| compound | case | method | remark | E<sub>rel</sub> (q = 0, from the q = -1 geometry) [eV] | dimensionless Huang–Rhys coupling constant S for the defect relaxing in charge state 0 from its charge -1 geometry | effective phonon frequency ħΩ for charge state 0 in the 0/-1 configuration coordinate diagram [meV] | E<sub>rel</sub> (q = -1, from the q = 0 geometry) [eV] | dimensionless Huang–Rhys coupling constant S for the defect relaxing in charge state -1 from its charge 0 geometry | effective phonon frequency ħΩ for charge state -1 in the 0/-1 configuration coordinate diagram [meV] |
|---|---|---|---|---|---|---|---|---|---|
| beta-N<sub>4</sub>Si<sub>3</sub> | pair made of a vacant N site and substitutional P on the Si site, N sublattice position coordinated by 3 Si atoms, mean separation 1.74 Å, total spin magnetization 0 μB (charge state 0), 1 μB (charge state -1) | HISS | one charge is never the lowest (negative U); such values missed their lab check | 1.17 | 20 | 51 | 1.06 | 19 | 51 |